{"compound": "ScMg3AlO6", "space_group": "R3m, no. 160", "method": "r2SCAN meta-GGA", "remark": "doubtful: it includes the strain energy of another functional's geometry", "ΔEf [eV per atom]": -3.26}
{"compound": "Ba2Li2HfS5", "space_group": "C2/m", "method": "r2SCAN meta-GGA", "Debye temperature from elastic constants [K]": 287.8}
{"compound": "PbSn2Se3", "space_group": "P21/m", "method": "DFT (PBEsol)", "calculated band-gap energy [eV]": 0.00}
{"compound": "Hf3GeSn2", "space_group": "P3m1", "method": "MACE-MPA-0 (machine-learned potential)", "remark": "without LO-TO splitting", "highest Γ-point phonon frequency [cm-1]": 230}
{"compound": "Mg2Y6N", "space_group": "Fm-3m, no. 225", "system": "(001)-plane biaxial strain: -2.4%", "method": "TASK", "calculated band-gap energy [eV]": 0.00}
{"compound": "CrRh4NiAl2", "space_group": "P4/mmm, no. 123", "method": "BEEF-vdW", "electronic DOS in a window of about ±0.2 eV centered on the Fermi energy [states/eV per atom]": 1.093, "spin polarisation in the vicinity of the Fermi level [%]": -20.97, "maximum spin magnetic moment on a single atom [μ_B]": 2.403}
{"compound": "Sn9Si7", "space_group": "P3m1, no. 156", "system": "(0001) biaxial strain, ε∥ = +1.5%, ε⊥ = 0", "method": "TASK", "calculated band-gap energy [eV]": 0.00}
{"compound": "La2NiVO6", "space_group": "R-3", "method": "r2SCAN meta-GGA", "remark": "not the ground state", "maximum spin magnetic moment on a single atom [μ_B]": 1.640}
{"compound": "Al4N3P", "space_group": "Amm2, no. 38", "method": "vdW-DF2", "average volume per atom [A^3/atom]": 13.3}
{"compound": "C9H14Br6N2O4", "space_group": "P2_1, no. 4", "system": "fixed C9H14Cl6N2O4 cell", "method": "rVV10", "remark": "doubtful", "orientationally averaged effective hole mass (harmonic average) [m₀]": 6.464}
{"compound": "NpF3", "space_group": "P63/m", "method": "SevenNet-0+D3(BJ) (machine-learned potential)", "remark": "without LO-TO splitting", "highest Γ-point phonon frequency [cm-1]": 357}
{"compound": "Ni3Ge4", "space_group": "R-3m, no. 166", "method": "DFT (PBEsol)", "electronic DOS in a window of about ±0.2 eV centered on the Fermi energy [states/eV per atom]": 0.351}
{"compound": "BaFe4O7", "space_group": "P63/m", "system": "+0.75% uniaxial strain along [1-100]", "method": "HSE06 hybrid DFT", "remark": "not the ground state", "maximum spin magnetic moment on a single atom [μ_B]": 4.210, "E_strain [meV/atom]": 0.349, "uniaxial tensile stress (negative in compression) [GPa]": 1.089}
{"compound": "CoPt3Ni2V3", "space_group": "Imm2, no. 44", "method": "r2SCAN meta-GGA", "electronic DOS in a window of about ±0.2 eV centered on the Fermi energy [states/eV per atom]": 1.369}
{"compound": "Pd6S", "space_group": "R-3m", "method": "DFT (PBEsol)", "C33 [GPa]": 305.3, "C44 [GPa]": 21.76, "polycrystalline Poisson's ratio ν (Hill average)": 0.450, "longitudinal wave speed cL in a polycrystal [km/s]": 4.386, "aggregate shear-wave velocity VS [km/s]": 1.329, "Debye temperature from elastic constants [K]": 184.9}
{"compound": "Ti2N2S", "space_group": "Cmc2_1, no. 36", "system": "under uniaxial strain of +2% in the [001] direction", "method": "HISS", "calculated band-gap energy [eV]": 2.49}
{"compound": "Cr2Ru3Sn", "space_group": "P4/mmm, no. 123", "method": "WC", "remark": "doubtful", "ΔEf [eV per atom]": 0.15}
{"compound": "PdAu2F5", "space_group": "C2/m, no. 12", "system": "+2% [100] uniaxial strain, lateral dimensions fixed", "method": "PBEsol+DMFT", "maximum long-time d-shell magnetic moment in the paramagnetic phase [μ_B]": 1.722, "largest instantaneous d-shell moment m_inst [μ_B]": 1.801}
{"compound": "CsRb4CuSb2", "space_group": "R-3m, no. 166", "system": "+0.75% shear, axes [0001] and [1-100]", "method": "DFT (PBEsol)", "calculated band-gap energy [eV]": 0.80}
{"compound": "TaPd7", "space_group": "I4/mmm", "system": "+1.5% biaxial strain in the (110) plane", "method": "GFN1-xTB (tight binding)", "average volume per atom [A^3/atom]": 15.4}
{"compound": "Li2ThBi2", "space_group": "P-3m1, no. 164", "system": "at p = 1 GPa", "method": "DFT (PBEsol)", "average volume per atom [A^3/atom]": 26.9}
{"compound": "D022 VPt3", "space_group": "I4/mmm", "system": "-1.2% biaxial strain in the (001) plane", "method": "r2SCAN meta-GGA", "electronic DOS in a window of about ±0.2 eV centered on the Fermi energy [states/eV per atom]": 0.733, "mean Fermi speed [10⁵ m/s]": 4.182, "spin polarisation in the vicinity of the Fermi level [%]": 39.03, "maximum spin magnetic moment on a single atom [μ_B]": 1.250, "E_strain [meV/atom]": 5.393, "mean in-plane stress (negative in compression) [GPa]": -4.906, "expt.": "unstrained VPt3 (phase not stated): ordered moment = 1 μB (for V, 1.7 K, atomically ordered)"}
{"compound": "LaTa2Fe3", "space_group": "P4/mmm, no. 123", "system": "collinear AFM, moments changing sign from one (100) plane to the next", "method": "DFT (PBEsol)", "electronic DOS in a window of about ±0.4 eV centered on the Fermi energy [states/eV per atom]": 0.900, "maximum spin magnetic moment on a single atom [μ_B]": 0.000, "energy relative to the ferromagnetically initialized state [meV per Fe atom]": 0.09}
{"compound": "Cu3BiTe4", "space_group": "C2/m", "method": "DFT (PBEsol)", "average volume per atom [A^3/atom]": 23.8}